Formula  Symmetry  Case  Theory  Remark  Result  lab value
monoclinic WO3  P21/c  Sc substituting for W (site 1 of 2), 1 in 8  DFT-LDA  -  theoretical widest gap near the Fermi level 1.149 eV; theoretical gap between filled and empty levels 0.000 eV  undoped WO3 (P21/c): band gap = 2.7 eV (indirect)
trigonal Hf$_{2}$TiSSe$_{5}$  P3m1  -  HSE06+D3(BJ)  -  theoretical widest gap near the Fermi level 0.569 eV; theoretical gap between filled and empty levels 0.569 eV  -
tetragonal LaSi$_{2}$TaO$_{8}$  I$\bar{4}$  -  HSE06 hybrid DFT  -  theoretical widest gap near the Fermi level 4.750 eV; theoretical gap between filled and empty levels 4.750 eV  -
tetragonal HfZrN$_{2}$O  I4mm  neutral zirconium monovacancy, 25 atoms/cell  HSE06 hybrid DFT  -  theoretical widest gap near the Fermi level 1.536 eV; theoretical gap between filled and empty levels 0.538 eV; net spin moment of the cell 4 μB; largest spin moment on one atom 0.527 μB  -
rhombohedral Cd$_{7}$Se$_{6}$Te  R3m  -  HSE06 hybrid DFT  -  theoretical widest gap near the Fermi level 0.819 eV; theoretical gap between filled and empty levels 0.819 eV  -
fergusonite lutetium tantalate  C2/c  arsenic at the tantalum position, 1 in every 4 substituted  HSE12s  -  theoretical widest gap near the Fermi level 6.414 eV; theoretical gap between filled and empty levels 6.414 eV  -
orthorhombic Y$_{3}$Sc$_{2}$In$_{2}$N$_{7}$  Imm2  neutral oxygen in an interstitial position, 28 atoms/cell  DFT (PBEsol)  -  theoretical widest gap near the Fermi level 1.228 eV; theoretical gap between filled and empty levels 1.228 eV  -
orthorhombic RbPO$_{2}$H$_{2}$  Pnma  -  r²SCANh  -  theoretical widest gap near the Fermi level 6.615 eV; theoretical gap between filled and empty levels 6.615 eV  -
monoclinic CsNbP$_{2}$O$_{8}$  C2/m  neutral copper in an interstitial position, 36 atoms/cell  DD-PBE0  doubtful: a hybrid seldom loses a moment, so this one has probably kept a false state from its start  theoretical widest gap near the Fermi level 3.469 eV; theoretical gap between filled and empty levels 0.000 eV; net spin moment of the cell 0.000 μB; largest spin moment on one atom 0.253 μB  -
trigonal HgAsP  P3m1  antimony at the phosphorus position, 1 in every 9 substituted  DD-r²SCANH  -  theoretical widest gap near the Fermi level 0.544 eV; theoretical gap between filled and empty levels 0.544 eV  -
monoclinic SnGe$_{7}$Se$_{3}$Te$_{5}$  Pm  neutral germanium monovacancy (site 4 of 7), 32 atoms/cell  HSE06 hybrid DFT  -  theoretical widest gap near the Fermi level 0.447 eV; theoretical gap between filled and empty levels 0.000 eV  -
monoclinic Mg$_{2}$Zn$_{3}$S$_{2}$Te$_{3}$  Cm  neutral zinc monovacancy (site 2 of 3), 30 atoms/cell  M06-SX  -  theoretical widest gap near the Fermi level 2.310 eV; theoretical gap between filled and empty levels 0.000 eV; net spin moment of the cell 0.000 μB; largest spin moment on one atom 0.000 μB  -
tetragonal Au$_{2}$ZnAt$_{4}$  P$\bar{4}$2m  indium at the zinc position, 1 in every 4 substituted  DFT (PBEsol)  -  theoretical widest gap near the Fermi level 0.358 eV; theoretical gap between filled and empty levels 0.000 eV  -
tetragonal zircon BiVO4  I41/amd  Hf substituting for Bi, 1 in 6  TPSSh  -  theoretical widest gap near the Fermi level 2.596 eV; theoretical gap between filled and empty levels 0.310 eV; net spin moment of the cell 1 μB; largest spin moment on one atom 0.436 μB  -
monoclinic Zn$_{2}$Sn$_{2}$P$_{3}$Sb  C2  lithium at the zinc position, 25% Li-doped  r2SCAN meta-GGA  -  theoretical widest gap near the Fermi level 0.716 eV; theoretical gap between filled and empty levels 0.000 eV  -
monoclinic TeSO$_{4}$  Cc  -  r²SCAN+rVV10  -  theoretical widest gap near the Fermi level 3.350 eV; theoretical gap between filled and empty levels 3.350 eV  -